Computed values

Formula	Symmetry	Case	Theory	Remark	Result
interstitial H near the interface of Si3N4 on Si(111)	-	2.4 Å into the Si from interface 1, bonded to 1 Si at charge +1, bonded to 1 Si at charge -1	HSE06 hybrid DFT	one site in one model; shallow levels aren't counted	stable charge across the gap of Si 1 e
alpha-quartz SiO2	P3221	Ge on Si's site next to S on O's site, charge +1, spin 1/2, about C1 symmetry, nucleus: O with 1 Si at 1.63 Å and 1 Ge at 1.72 Å, 3.0 Å from the atom with the most spin	r²SCAN on HSE06 geometries	in a test radical the isotropic part was over 25% off the all-electron value	isotropic ¹⁷O hyperfine coupling a -6.64 MHz; axial ¹⁷O hyperfine coupling b (A∥ = a + 2b) -5.95 MHz